In-for-Si substitution in layer 2 of a-Ti₀.₅₀Si₀.₅₀/Si interface sample 11 (site 4, NN: 3 Ti + 2 Si) by r2SCAN (VASP, relaxed, spin orbit: False) => ΔE_seg (bulk reference) -1.84 eV, electron injection barrier shift -0.00672 eV, excess volume introduced by the dopant 3.63 Å³
oxygen on a monolayer of Re on Ir(111) at +2% strain by the mean of r2SCAN and BEEF-vdW => O adsorption energy at 1/4 ML coverage -3.55 eV, E_ads(O) from 1/4 to 1/2 ML -3.42 eV, ΔE_ads(O, 1/2 → 1 ML) -3.11 eV, change in surface work function upon adsorption of 1/4 ML -0.07 eV, surface-normal vibrational wavenumber of O at 1/4 ML 524 1/cm, energy of surface–subsurface layer interchange in the presence of chemisorbed O 0.33 eV per atom
boron impurity occupying silicon site 1 in plane 3, surrounded by 4 Si, at an amorphous Co₀.₅₀Si₀.₅₀ contact on silicon (sample 3) by HSE06 + spin-orbit coupling => ΔE_seg (bulk reference) -0.449 eV, electron injection barrier shift 0.623 eV
Σ5 (210) symmetric tilt grain boundary in copper by r2SCAN (CP2K, on a learned potential's structure) => specific resistance 0.136 fΩ m²